Within r2SCAN+rVV10, Ca3SbP (R3c) is found to have a conduction-band effective mass parallel to the ab plane of 1.5 mₑ and a me*[001] of 1.2 mₑ.